DFT results

Crystal & Symmetry & Method & Remark & Result \\
\hline
Ca4ScMg5 & P4/mmm & r²SCAN & - & scandium 3d occupation number per atom 2.1; barycentre of the filled part of the Sc 3d band referenced to the Fermi energy -0.84 eV \\
C22H34MnN6O12 & P-1 & r²SCAN+rVV10 & - & me* (17° from [110]) 3.9 m₀; conduction-band effective mass at 18° from the normal to the (001) plane 7.2 m₀ \\
Y5Sn4 & P6_3/mcm & r²SCAN & - & resistivity–mean free path product along the worst axis 60.3 ×10⁻¹⁶ Ω m² \\
La8PtGa2 & C2/m & r²SCAN & - & elastic stiffness C46 2.4 GPa \\
gallium monoxide (GaO) & P4_12_12 & r²SCAN & - & electron effective mass 0.88 m₀ \\
PbPuTiO6 & P-31c & r²SCAN & - & conduction-band density-of-states effective mass 23 m₀; CB effective density of states at 300 K 2.8e+21 cm⁻³; energy separation to the next conduction band of the same spin 0.00 eV; opposite-spin CB edge relative to the overall CB minimum 0.63 eV; effective mass of a hole (m*h) 1.7 m₀; hole DOS mass mdh 1.2 m₀ \\
CsKPtSe2 & Imm2 & r²SCAN+rVV10 shifted to the HSE06 gap & - & refractive index along the a axis at 589 nm 2.97; refractive index along the b axis at 589 nm 2.55; refractive index along the c axis at 589 nm 2.14 \\
Tl4Tb3TmS8 & R-3m & HSE06 & 4f levels left out & calculated Eg (with SOC) 1.87 eV \\
Li2PbSnCl8 & P-1 & r²SCAN+rVV10 shifted to the HSE06 gap & - & energy at which direct absorption first reaches 1 per micrometre 3.66 eV; calculated absorption threshold measured from the band-gap energy 0.15 eV; energy at which direct absorption first reaches 10 per micrometre 4.93 eV; direct contribution to the absorption coefficient at 589 nm 0.00 per μm; ideal solar cell efficiency η (thickness L = 0.5 μm, direct absorption) 0.6 % \\
HfPd2Cu & P4/mmm & r²SCAN & - & resistivity–mean free path product along the worst axis 23.0 ×10⁻¹⁶ Ω m² \\
Rb2Ni2CoS4 & Fmmm & r²SCAN & - & magnitude of the Ni quadrupole coupling constant 47.0 MHz; position of the highest-frequency peak in the nickel NQR spectrum 24.4 MHz; cobalt electric field gradient (Vzz) -12.1 ×10²¹ V/m²; EFG asymmetry parameter η at the Co site 0.57; magnitude of the Co quadrupole coupling constant 123 MHz; position of the highest-frequency peak in the cobalt NQR spectrum 25.5 MHz \\
Hf2Mn3Ge & R-3m & r²SCAN & - & hafnium 5d occupation number per atom 3.2; barycentre of the filled part of the Hf 5d band referenced to the Fermi energy -1.96 eV; manganese 3d occupation number per atom 5.7; barycentre of the filled part of the Mn 3d band referenced to the Fermi energy -2.57 eV; germanium 4s occupation number per atom 1.4; barycentre of the filled part of the Ge 4s band referenced to the Fermi energy -9.56 eV \\
Hf2Ir3Al9 & Cmcm & r²SCAN & - & elastic stiffness C44 109 GPa; elastic stiffness C55 104 GPa; elastic stiffness C66 99.7 GPa \\
barium superoxide (Ba(O2)2) & C2 & r²SCAN & - & barium 5p occupation number per atom 6.0; barycentre of the filled part of the Ba 5p band referenced to the valence band edge Ev -11.93 eV; oxygen 2p occupation number per atom 4.2; barycentre of the filled part of the O 2p band referenced to the valence band edge Ev -4.44 eV \\
Sc2ZrGa4 & I4/mmm & r²SCAN & - & D(EF) 0.63 per eV per atom \\
CsRbMnF6 & F-43m & r²SCAN+U & - & energy above the convex hull 7 meV/atom; crystallographic density Dx 3.85 g cm⁻³ \\
La3SiTe2 & Immm & r²SCAN+rVV10 & - & 450 nm reflectance 32 %; 550 nm reflectance 32 %; 633 nm reflectance 29 %; 650 nm reflectance 30 % \\
CrMnP2 & P21/m & r²SCAN & - & magnitude of the Mn quadrupole coupling constant 29.3 MHz; position of the highest-frequency peak in the manganese NQR spectrum 8.75 MHz \\
DyMn6Sn6 & P6/mmm & r²SCAN & 4f levels left out & N(EF) with SOC 0.53 per eV per atom \\
Ni2PdSi2 & C2/m & r²SCAN & - & resistivity–mean free path product along the worst axis 26.4 ×10⁻¹⁶ Ω m² \\
SrPd4Si12 & Im-3 & r²SCAN & - & σ_abs/V for a small spherical nanoparticle in water at λ = 400–700 nm 14 μm²/μm³; σ_abs/V for a small spherical nanoparticle in water at λ = 700–1350 nm 5.2 μm²/μm³ \\
NaBiMnF6 & P-31c & r²SCAN+U shifted to the HSE06 gap & - & long-wavelength limit of the optical refractive index n∞ 1.59; optical dielectric constant 2.54; refractive index n (λ = 589 nm) 1.62; birefringence Δn at long wavelengths 0.002; optical birefringence at 589 nm 0.001; Abbe number 37 \\
La2Cr2C2N & C2/m & r²SCAN & - & resistivity–mean free path product along the worst axis 48.0 ×10⁻¹⁶ Ω m² \\
C5H8ClN5O6 & P-1 & r²SCAN+rVV10 shifted to the HSE06 gap & - & long-wavelength limit of the optical refractive index n∞ 1.76; optical dielectric constant 3.11; refractive index n (λ = 589 nm) 1.82; birefringence Δn at long wavelengths 0.409; optical birefringence at 589 nm 0.493; Abbe number 17 \\